Calculated properties

Sc2S in I4/mmm by LDA (VWN) => average DOS within approximately ±0.2 eV of the Fermi level 0.816 states/eV per atom
TiSTe in P3m1, #156 by r²SCAN+rVV10 => average DOS within approximately ±0.2 eV of the Fermi level 0.456 states/eV per atom
RhSn2 in Fm-3m, #225, +1% (001) biaxial strain by r²SCAN+rVV10 => average DOS within approximately ±0.2 eV of the Fermi level 0.362 states/eV per atom, average Fermi velocity 8.844 10⁵ m/s, E_strain 1.931 meV per atom, average in-plane stress (tensile positive) 1.547 GPa
Nb5Ga in P2/m, #10 by optB88-vdW => average DOS within approximately ±0.2 eV of the Fermi level 0.872 states/eV per atom
Zr2Ge in I4/mcm, #140 by r²SCAN+SOC => average DOS within approximately ±0.2 eV of the Fermi level 0.438 states/eV per atom
ordered Ge0.1Sn0.9 in R3m, #160, +1.5% (0001) biaxial strain by mBEEF => average DOS within approximately ±0.2 eV of the Fermi level 0.065 states/eV per atom
Ag2CuSn in Imm2, #44 by MS-PBEl => average DOS within approximately ±0.2 eV of the Fermi level 0.245 states/eV per atom, average Fermi velocity 9.529 10⁵ m/s
Hf2TiTe6 in P-3m1 by rVV10 => average DOS within approximately ±0.2 eV of the Fermi level 0.399 states/eV per atom, Voigt–Reuss–Hill shear modulus 19.48 GPa, Young's modulus E in the Hill approximation 48.21 GPa, c11 72.13 GPa, c12 16.14 GPa, c13 15.68 GPa
V5Si in Cmmm, at 4.5 GPa by DFT-r2SCAN => average DOS within approximately ±0.2 eV of the Fermi level 0.829 states/eV per atom
WP2 in Immm, #71, at the lattice parameters of TaP2 by DFT-r2SCAN => average DOS within approximately ±0.2 eV of the Fermi level 0.535 states/eV per atom, Drude plasma energy ħω_p averaged over directions 3.748 eV, ρ0λ averaged over transport directions 15.30 10⁻¹⁶ Ω m²
Ti4IrCu in P4/mmm, #123 by DFT (LDA) => average DOS within approximately ±0.2 eV of the Fermi level 0.563 states/eV per atom
Zr4SnC2As in P-6m2, #187 by WC (remark: doubtful: the average over energy may be far from the value at the Fermi level itself, and can even change the other way) => average DOS within approximately ±0.2 eV of the Fermi level 0.307 states/eV per atom